DFT-r2SCAN predicts that Li incorporated on the Co sublattice in TiCoSi in P-62m (1 of 9 replaced) has a substitutional energy of 1.1 eV. DFT-PBEsol predicts that As incorporated on the O sublattice (site 3 of 4) in SrBi2O4 in C2/m (1 of 16 replaced) (remark: doubtful: it includes the strain energy of another functional's geometry) has a substitutional energy of 4.5 eV. DFT-PBEsol predicts that K substituting for La (next to 2 As, 1 Sb and 3 Te) in La6Sb2AsTe3 in P-1 (1 in 18) has a substitutional energy of 1.6 eV. r²SCAN+SOC predicts that Sc incorporated on the Hf sublattice in HfNiAuAl in P-3m1 (1 of 8 replaced) has a substitutional energy of -0.5 eV. DFT-HSE06 gives As incorporated on the Se sublattice in kesterite Ag2ZnGeSe4 (1 of 16 replaced) a substitutional energy of 1.6 eV. r²SCAN+SOC predicts that Pd incorporated on the Ru sublattice in Ru2Al3 in I4/mmm (1 of 18 replaced) (remark: doubtful: it includes the strain energy of another functional's geometry) has a substitutional energy of -0.3 eV. DFT-r2SCAN gives Fe incorporated on the Ge sublattice in Hf2Ge in I4/mcm (1 of 8 replaced) a substitutional energy of 3.0 eV. DFT-PBEsol gives Sb incorporated on the Ge sublattice in CaAu2Ge2 in I4/mmm (1 of 10 replaced) a substitutional energy of 0.2 eV. r²SCAN+rVV10 gives Ru incorporated on the Ti sublattice (6-fold site) in epsilon-TiO (1 of 18 replaced) (remark: doubtful: it includes the strain energy of another functional's geometry) a substitutional energy of 5.2 eV. DFT-HSE06 predicts that Ti substituting for Ta in Ta2Co in I4/mcm (1 in 16) has a substitutional energy of 0.1 eV. PET-MAD-S 1.6 (machine-learned potential) predicts that Pb substituting for Sn in Ga5AlSn in P4/mmm (1 in 4) (remark: doubtful: it relaxed to a cell whose proportions differ from the given one's by over 8%) has a substitutional energy of -0.1 eV. DFT-r2SCAN gives Br substituting for Se in Hf6CoSe2 in P31m (1 in 6) a substitutional energy of 2.4 eV. r²SCAN+rVV10 gives Au substituting for Ag in BaCaAg2As2 in P-3m1 (1 in 8) (remark: doubtful: it includes the strain energy of another functional's geometry) a substitutional energy of -0.3 eV. PET-OMat-S (machine-learned potential) predicts that S substituting for Se (site 1 of 2) in Pd3CuSe6 in R3 (1 in 24) has a substitutional energy of 0.1 eV. DFT (LDA) predicts that Ir incorporated on the Cu sublattice in stannite Cu2ZnGeSe4 in I-42m (1 of 8 replaced) (remark: doubtful: it includes the strain energy of another functional's geometry) has a substitutional energy of 2.3 eV. PET-MAD-S 1.6 (machine-learned potential) predicts that S incorporated on the Sb sublattice (site 6 of 8) in In3GaSb4 in Cm (1 of 24 replaced) has a substitutional energy of -0.4 eV. r²SCAN+rVV10 predicts that Pd incorporated on the Li sublattice in Li2CrF6 in P42/mnm (1 of 8 replaced) has a substitutional energy of 4.3 eV. DFT-HSE06 gives Zn incorporated on the Ga sublattice in Sc2Ni4GaGe3 in P-4m2 (1 of 4 replaced) a substitutional energy of 0.6 eV. DFT-r2SCAN predicts that Ni substituting for Pd (next to 4 Hf and 8 Pd) in ScHfPd6 in P4/mmm (1 in 24) has a substitutional energy of 0.7 eV. vdW-DF-cx predicts that W incorporated on the Nb sublattice in TaNbMo6 in P4/mmm (1 of 4 replaced) (remark: doubtful: it includes the strain energy of another functional's geometry) has a substitutional energy of 0.2 eV. DFT-PBEsol gives Zn incorporated on the In sublattice (8-fold site) in Y3In4 in R-3 (1 of 16 replaced) a substitutional energy of 0.3 eV. r²SCAN+SOC predicts that In incorporated on the Sb sublattice in BaSbAs2 in C2/m (1 of 8 replaced) (remark: doubtful: it includes the strain energy of another functional's geometry) has a substitutional energy of 0.5 eV. TM gives Mn incorporated on the Sn sublattice in stannite Cu2CdSnSe4 in I-42m (1 of 4 replaced) (remark: doubtful: it includes the strain energy of another functional's geometry) a substitutional energy of 0.5 eV. SevenNet-0 (machine-learned potential) predicts that Pb incorporated on the Ga sublattice (next to 3 As and 1 P) in InGa3PAs3 in Pmm2 (1 of 12 replaced) has a substitutional energy of 1.2 eV.